Task: estimate the GGA-PBEsol result for LiAlS$_2$ [P3m1].
Answer: lattice parameter along the a axis 3.765 Å, unit cell dimension c 6.418 Å, crystallographic density D$_x$ 2.066 g/cm^3 and mean nearest-neighbor separation 2.235 Å

Task: estimate the LDA result for HfPd$_4$Te$_5$Se$_5$ [P3m1].
Answer: near-Fermi-level density of states (DOS, window half-width ≈ 0.4 eV) 0.430 states/eV per atom

Task: estimate the GGA-PBEsol result for TiSnO$_4$ [Cmmm] (remark: without LO-TO splitting).
Answer: highest optical phonon frequency at Γ 761 cm⁻¹

Q: What does PET-OMAD-S (machine-learned potential) give for Re2Zn [I4/mmm]?
A: The formation energy is 0.1 eV atom⁻¹.

As measured, NbN (phase not stated) has a band gap of 0 eV (a metal, no gap).
Q: What does HSEsol+SOC give for NbN [P63mc]?
A: The calculated energy band gap is 0.0 eV.

Task: estimate the GGA-PBE result for Zr$_2$TiSnTe$_8$ [P2/m].
Answer: average volume per atom 32 Å³/atom

Q: What does PET-OMat-S (machine-learned potential) give for YSc$_2$InN$_4$ [P2/m] (remark: without LO-TO splitting)?
A: The highest optical phonon frequency at Γ is 593 cm⁻¹.

Q: What does GGA-PBE give for Ga4PSb2As [Pm]?
A: The formation energy is -0.2 eV atom⁻¹.

Task: estimate the MEAM (force field) result for MnFeCo$_3$Ni$_3$ [P4mm] (+2% [110] uniaxial strain).
Answer: E$_{strain}$ 2.952 meV/atom and uniaxial stress (+ tensile, − compressive) 4.100 GPa

Task: estimate the PET-MAD-S 1.6+D3(BJ) (machine-learned potential) result for BaPbSr$_2$Hf$_4$O$_{12}$ [I4/mmm] (under 10 GPa).
Answer: average volume per atom 13 Å³/atom

Task: estimate the LDA result for AuAg$_2$Cu$_2$In$_7$ [P2] (remark: doubtful: it includes the strain energy of another functional's geometry).
Answer: formation energy 0.0 eV atom⁻¹

Task: estimate the PET-OMAD-S (machine-learned potential) result for WMo [Ama2] (biaxially strained by +3.6% in the (010) plane).
Answer: E$_{strain}$ 49.05 meV/atom and avg. in-plane stress (+ = tension) 13.59 GPa

Q: What does PBE+D3(BJ) give for BiTaSe$_4$ [P$\bar{6}$m2] (biaxially strained by +0.75% in the (0001) plane)?
A: The average volume per atom is 24 Å³/atom.

Q: What does PBE+D3(BJ) give for WSTe [R3m] (sheared by +0.75% between the [0001] and [1$\bar{1}$00] axes)?
A: The lowest optical phonon frequency at Γ (imaginary shown as negative) is 152.1 cm⁻¹.

Measurements on MoN (phase not stated) find a formation enthalpy of -17 kcal/mol.
Q: What does GGA-PBEsol give for WC-type MoN [P$\bar{6}$m2]?
A: The formation energy is -0.5 eV atom⁻¹.

Q: What does GGA-PBEsol give for Cs$_2$HfCl$_3$I$_3$ [R3m]?
A: The m$_h$* (harmonic average over directions) is 0.683 m_0.

Task: estimate the PET-OMat-S (machine-learned potential) result for Ir$_{11}$Ni [P$\bar{6}$m2].
Answer: elastic stiffness coefficient c$_{44}$ 75.26 GPa

Task: estimate the GGA-PBEsol result for TaNb$_3$CN$_3$ [Pmm2] (-0.5% [001] uniaxial strain).
Answer: calculated energy band gap 0.0 eV

Measurements on unstrained MnSe (NaCl type, Fm-3m) find a band gap of 2.5 eV.
Q: What does HSE06 give for MnSe [I$\bar{4}$m2] (+2% (110) biaxial strain, out-of-plane dimension fixed)?
A: The calculated energy band gap is 2.8 eV.

Task: estimate the GGA-PBEsol result for FePd$_6$Au [P4/mmm] (biaxially strained by +1.5% in the (110) plane).
Answer: near-Fermi-level density of states (DOS, window half-width ≈ 0.2 eV) 1.018 states/eV per atom, near-E$_F$ spin polarization -27.58 % and highest spin magnetic moment among all atomic sites 3.373 μ_B

Task: estimate the Stillinger-Weber (force field) result for CdHgTe$_2$ [P3m1] (under 1 GPa).
Answer: lowest optical phonon frequency at Γ (imaginary shown as negative) 45.46 cm⁻¹

Task: estimate the GGA-PBE result for BeZnSeTe [P3m1] (biaxially strained by +0.75% in the (0001) plane).
Answer: lattice parameter along the a axis 4.053 Å, unit cell dimension c 6.594 Å, crystallographic density D$_x$ 4.974 g/cm^3, mean nearest-neighbor separation 2.366 Å, minimum first-shell coordination distance d$_{min}$ of Be 2.244 Å and distance from beryllium to the furthest atom in its first coordination sphere 2.481 Å

Q: What does PET-MAD-S 1.6 (machine-learned potential) give for Se [C2/m] (remark: doubtful: it includes the strain energy of another functional's geometry)?
A: The relative total energy (P3121 phase taken as zero) is 197.8 meV/atom.

Q: What does rSCAN give for Ta$_4$NbN$_5$ [P$\bar{6}$m2]?
A: The formation energy is -1.4 eV atom⁻¹.